Q: What does DFT-PBEsol give for a neutral antimony-on-indium antisite (site 3 of 3) in In5As2Sb3 (C2/m, no. 12) (calculated in a cell of 30 atoms)?
A: The average outward movement of the atoms coordinating the defect site is 0.014 Å and the largest displacement of a host atom is 0.053 Å.

Q: What does DFT (LDA) give for CaYAgS3 (P2_1/m, no. 11)?
A: The calculated widest band gap in the vicinity of the Fermi level is 0.895 eV and the calculated highest occupied to lowest unoccupied eigenvalue gap is 0.895 eV.

Task: estimate the DFT-r2SCAN result for Ni2Pd4Ge3 (Amm2, no. 38).
Answer: average nearest-neighbor distance around Ni (CN = 4) 2.615 Å

Task: estimate the PET-OMat-S (machine-learned potential) result for TiNb2Cu12 (I4/m).
Answer: elastic modulus C44 41.82 GPa, highest Γ-point phonon frequency of the simulation cell 256.6 1/cm, ΔH_mix relative to NbCu4 (I4/m) and TiCu4 (I4/m) 1.659 meV per atom, Poisson's ratio (Voigt–Reuss–Hill average) 0.411, longitudinal wave speed cL in a polycrystal 4.605 km s⁻¹ and transverse wave speed cT in a polycrystalline solid 1.786 km s⁻¹

Q: What does PET-OMAD-S (machine-learned potential) give for a neutral molybdenum-on-ruthenium antisite (next to 3 Mo, 8 Ru and 1 W) in WMoRu6 (P-3m1, no. 164) (48-atom supercell, referenced to the pure elements)?
A: The formation energy E_f is 0.53 eV.

Task: estimate the DFT-r2SCAN result for K2HfH4F2 (Amm2, no. 38).
Answer: effective mass of electrons 1.75 m_e

Task: estimate the DFT (LDA) result for a neutral vacancy on the germanium sublattice (10-fold site) in ZrNi3Ge2Si2 (Pm, no. 6) (32-atom supercell, referenced to the pure elements) (remark: doubtful: it includes the strain energy of another functional's geometry).
Answer: formation energy E_f 0.67 eV

Task: estimate the SCAN+rVV10 result for a neutral indium-on-antimony antisite (site 3 of 4) in In2Ga3AsSb4 (Imm2, no. 44) (calculated in a cell of 30 atoms).
Answer: calculated highest occupied to lowest unoccupied eigenvalue gap 0.000 eV

Task: estimate the DFT-PBEsol result for CuAg2TaSSe3 (Cm, no. 8).
Answer: average volume per atom 25.5 Å³ per atom

Q: What does DFT-r2SCAN give for Cl substituting for Se (next to 4 Zn) in CdZn2Se2Te (Cm) (1 in 12)?
A: The a is 13.94 Å, the unit cell dimension b is 4.265 Å, the unit cell dimension c is 12.01 Å, the average bond length at the dopant site (4 nearest neighbors) is 2.671 Å and the relative change in mean atomic volume is 1.422 %.

Task: estimate the DFT-HSE06 result for Ti6C5 (C2/m, no. 12).
Answer: calculated energy gap 0.00 eV

Task: estimate the DFT (LDA) result for a NaHgPS4(100) slab (I-4, no. 82) (12.7 Å thick) (remark: doubtful: the cells may differ in a second way, such as a distortion that only some of them made, so their differences needn't come from the stated change).
Answer: calculated min. direct gap 2.244 eV